First-principles data

Within r²SCAN+D3(BJ), ruthenium tetroxide (#15) (-1% (001) biaxial strain) is found to have an E(ε) − E(0) of 0.645 meV/atom and an average of the two in-plane principal stresses (tension taken as positive) of -0.383 GPa.
NiCoZr$_{2}$Si$_{2}$ (#12) (+1.5% axial strain in the [100] direction) was studied in PET-OMat-S (machine-learned potential), where its E(ε) − E(0) equals 2.256 meV/atom and its axial stress under uniaxial loading (tensile positive) equals 3.268 GPa.
NbTaN$_{2}$ (#44) ((001)-plane biaxial strain: -3%, cell clamped out of plane) was studied in PBEsol, where its E(ε) − E(0) equals 60.44 meV/atom and its average of the two in-plane principal stresses (tension taken as positive) equals -32.07 GPa.
Within r²SCAN, defect chalcopyrite CdAl2Se4 (I-4) (+1.6% biaxial strain in the (001) plane, other dimensions held) is found to have an E(ε) − E(0) of 2.957 meV/atom and an average of the two in-plane principal stresses (tension taken as positive) of 1.213 GPa.
Ni$_{15}$CoFe$_{4}$ (#123) (-3% axial strain in the [110] direction) was studied in SevenNet-l3i5 (machine-learned potential), where its E(ε) − E(0) equals 8.114 meV/atom and its axial stress under uniaxial loading (tensile positive) equals -8.278 GPa.
Within GFN1-xTB (tight binding), NiCoSi$_{2}$ (#26) (+1% (001) biaxial strain) is found to have an E(ε) − E(0) of 1.366 meV/atom and an average of the two in-plane principal stresses (tension taken as positive) of 1.491 GPa.
Within r²SCAN, Ag$_{2}$AuPt (#166) (+1.2% axial strain in the [0001] direction) (remark: doubtful) is found to have an E(ε) − E(0) of 1.009 meV/atom.
AlPt$_{2}$ (#51) (+3% (001) biaxial strain) was studied in MEAM (force field), where its E(ε) − E(0) equals 27.75 meV/atom and its average of the two in-plane principal stresses (tension taken as positive) equals 10.06 GPa.
magnesium indium sulfide (#186) (uniaxial strain ∥ [1$\bar{1}$00]: +1%, transverse dimensions constant) was studied in rev-vdW-DF2, where its E(ε) − E(0) equals 0.533 meV/atom and its axial stress under uniaxial loading (tensile positive) equals 0.818 GPa.
Within HSE06+D3, LaFCl$_{2}$ (#194) (+1.6% (0001) biaxial strain) is found to have an E(ε) − E(0) of 5.584 meV/atom and an average of the two in-plane principal stresses (tension taken as positive) of 2.334 GPa.
Hf4AuGeC2 (P-6m2) (+1.5% biaxial strain in the (0001) plane) was studied in PET-OMat-S (machine-learned potential), where its E(ε) − E(0) equals 5.756 meV/atom and its average of the two in-plane principal stresses (tension taken as positive) equals 3.799 GPa.
LaCoGe (P4/nmm) (-2.25% biaxial strain in the (001) plane) was studied in SevenNet-l3i5 (machine-learned potential), where its E(ε) − E(0) equals 6.232 meV/atom and its average of the two in-plane principal stresses (tension taken as positive) equals -2.101 GPa.
Within PET-MAD-S 1.6 (machine-learned potential), PdFr$_{2}$F$_{5}$ (#123) (-1% (001) biaxial strain) is found to have an E(ε) − E(0) of 0.568 meV/atom and an average of the two in-plane principal stresses (tension taken as positive) of -0.418 GPa.
MgHg$_{3}$S$_{4}$ (#38) (sheared by +2.4% between the [001] and [010] axes) was studied in CHGNet 0.3.0 (machine-learned potential), where its E(ε) − E(0) equals 0.545 meV/atom and its shearing stress (τ) equals 0.254 GPa.
Within PET-OMat-S (machine-learned potential), O3-ScNaO$_{2}$ (sheared by +6.75% between the [0001] and [1$\bar{1}$00] axes) is found to have an E(ε) − E(0) of 8.127 meV/atom and a shearing stress (τ) of 3.407 GPa.
WVGe$_{4}$ (#12) (-1.6% (100) biaxial strain) was studied in PET-MAD-S 1.6 (machine-learned potential), where its E(ε) − E(0) equals 8.188 meV/atom and its average of the two in-plane principal stresses (tension taken as positive) equals -5.724 GPa.
Within MACE-MPA-0 (machine-learned potential), SnCdAsSb (#9) (+1% axial strain in the [001] direction) is found to have an E(ε) − E(0) of 0.351 meV/atom and an axial stress under uniaxial loading (tensile positive) of 0.343 GPa.
Cu$_{2}$Pt$_{3}$Mo (#123) (-1% (001) biaxial strain) was studied in r²SCAN, where its E(ε) − E(0) equals 2.528 meV/atom and its average of the two in-plane principal stresses (tension taken as positive) equals -3.087 GPa.
ZrTi2N3 (I4/mmm) (-2.25% uniaxial strain along [110]) was studied in r²SCAN (remark: doubtful), where its E(ε) − E(0) equals 9.043 meV/atom.
Within LDA, MgHg3S2Se2 (R3m) (+1% biaxial strain in the (0001) plane) is found to have an E(ε) − E(0) of 1.457 meV/atom and an average of the two in-plane principal stresses (tension taken as positive) of 0.951 GPa.
Sn$_{2}$PbSe$_{3}$ (#71) (+0.75% (001) biaxial strain) was studied in r²SCANh, where its E(ε) − E(0) equals 1.221 meV/atom and its average of the two in-plane principal stresses (tension taken as positive) equals 1.027 GPa.
SnPt$_{2}$GeSe$_{2}$ (#4) (-1.5% (001) biaxial strain) was studied in PBEsol, where its E(ε) − E(0) equals 7.782 meV/atom and its average of the two in-plane principal stresses (tension taken as positive) equals -4.286 GPa.
WCrN$_{2}$ (#25) ((001)-plane biaxial strain: +1.6%, cell clamped out of plane) was studied in MACE-MPA-0 (machine-learned potential), where its E(ε) − E(0) equals 11.19 meV/atom and its average of the two in-plane principal stresses (tension taken as positive) equals 11.78 GPa.
Within PBEsol, magnesium phosphide (#12) (-1.6% (001) biaxial strain) is found to have an E(ε) − E(0) of 4.143 meV/atom and an average of the two in-plane principal stresses (tension taken as positive) of -2.135 GPa.